formula; symmetry; theory; result
RhCu₆Au₂; Amm2, No. 38; r²SCAN + SOC; "μ_orb of Rh (spins ∥ c) 0.053 μB; orbital magnetic moment of rhodium with spins along the b axis 0.053 μB"
Co₂NiPdAl₄; R3̄m, No. 166; r²SCAN + SOC; "μ_orb of Co (spins ∥ c) 0.040 μB; m_orb(Co) for M ∥ a 0.040 μB"
Ba₂VH₆; Fm3̄m, No. 225; r²SCAN + SOC; "μ_orb of V (spins ∥ c) -0.027 μB; m_orb(V) for M ∥ a -0.027 μB"
MnPd₅Ga; P4/mmm, No. 123; r²SCAN + SOC; "μ_orb of Mn (spins ∥ c) 0.018 μB; m_orb(Mn) for M ∥ a 0.016 μB"